Computed values

- 4H-CSi, Be substituting for Si, 4H polytype, charge -1, spin 1/2, on the hexagonal site of Si, about Cs symmetry, nucleus: Be with 3 C at 1.82 to 1.83 Å, part of the defect, 2.29 Å from the atom with the most spin: DFT-HSE06 principal ⁹Be hyperfine coupling smallest in magnitude -0.20 MHz, middle in absolute value of the three ⁹Be principal hyperfine couplings 3.96 MHz, largest-magnitude principal ⁹Be hyperfine value 4.07 MHz